{"formula": "ScHf4Rh5 (101)", "sg": "P4/mmm", "case": "12.6 Å film", "xc": "DFT (r2SCAN)", "density of states within about 0.2 eV of the Fermi level [states/eV per atom]": 0.763}
{"formula": "Sc3Pt2In (101)", "sg": "P4/mmm", "case": "12.6 Å film", "xc": "r2SCAN+SOC", "density of states within about 0.2 eV of the Fermi level [states/eV per atom]": 0.546}